Formula & Case & Functional & Remark & Quadrupole coupling C_Q of ⁷¹Ga [MHz] & Field-gradient asymmetry η \\
\hline
amorphous InGaZnO$_{4}$ with a low mass density of 4.75 g cm⁻³ & Ga atom (neighbours O at 1.82, 1.83 and 1.84 Å; H at 1.67 Å; nearest metal Ga at 3.18 Å; 1.67 Å from the defect) at an O vacancy holding one H (charge +1; as H on metal; the missing O was bonded to 2 In and 1 Ga; nearest metals Ga at 1.9 Å, In at 2.1 Å, In at 2.5 Å, Ga at 3.3 Å and In at 3.7 Å) & r²SCAN & such values missed their lab check; a learned potential made the glass & 18.9 & 0.35 \\